First-principles data

| crystal | symmetry | lab value | method | shear elastic modulus [GPa] | Young's modulus [GPa] |
|---|---|---|---|---|---|
| sodium thallium selenide NaTl3Se4 | P2/c, No. 13 | - | r2SCAN+rVV10 | 16 | 43 |
| intermetallic Sc3TcGa2 | P-3m1, No. 164 | - | r²SCAN | 62 | 156 |
| intermetallic Ti6PdZn | Pm-3, No. 200 | - | r²SCAN | 51 | 134 |
| sulvanite-type copper tantalum telluride | - | - | r2SCAN+rVV10 | 25 | 61 |
| FeNiSi | Pnma | - | GGA-PBEsol | 71 | 188 |
| CaVO2 | R-3m | - | r2SCAN+U | 98 | 240 |
| intermetallic Sc2Mn3Ir | C2/m, No. 12 | - | r²SCAN | 67 | 166 |
| ZnAl2Se2S2 | C2 | - | r2SCAN+rVV10 | 30 | 75 |
| CsGaSe2-mC16 | C2/c, No. 15 | - | r2SCAN+rVV10 | 8 | 20 |
| intermetallic Mg2IrCu3 | R-3m, No. 166 | - | GGA-PBEsol | 55 | 145 |
| intermetallic Ca5Ac2 | I4/mmm, No. 139 | - | r²SCAN | 11 | 27 |
| calcium cerium germanide CaCeGe2 | Cmcm, No. 63 | - | r2SCAN+rVV10 | 45 | 108 |
| intermetallic YZr2Ga | Cmcm, No. 63 | - | r²SCAN | 32 | 85 |
| In2TeO6 (indium tellurate) | P321, No. 150 | - | r2SCAN+rVV10 | 68 | 181 |
| intermetallic MgPt2Al | P4/mmm, No. 123 | - | r²SCAN | 74 | 193 |
| lanthanum tin oxide LaSnO | P4/nmm, No. 129 | - | GGA-PBEsol | 30 | 78 |
| hafnium selenide Hf3Se2 | I4/mmm, No. 139 | - | r2SCAN+rVV10 | 52 | 124 |
| Bi7RuSb24S48 | Cm | - | r2SCAN+rVV10 | 16 | 41 |
| BeZnGe2As4 | I-42m, No. 121 | - | r²SCAN | 51 | 124 |
| copper titanium sulfide Cu2TiS4 | Imma, No. 74 | - | r²SCAN | 32 | 85 |
| yttrium cobalt germanide YCo2Ge2 | I4/mmm, No. 139 | - | r²SCAN | 74 | 185 |
| GeSe3 | P2_1/m, No. 11 | GeSe3 (amorphous): shear modulus = 8.61 GPa (derived from Young's modulus and Poisson's ratio), Young's modulus = 16.1 GPa (293 K) | r2SCAN+rVV10 | 10 | 27 |
| Sc3SbSe2 | C2/c | - | r²SCAN | 46 | 116 |
| lanthanum scandium germanide LaScGe3 | P6_3/mmc, No. 194 | - | r²SCAN | 48 | 121 |